Simulation summary

crystal  symmetry  functional  remark  energy relative to the Pcca structure [meV/atom]
LiHS  Ama2  MS2  doubtful: it includes the strain energy of another functional's geometry  0.140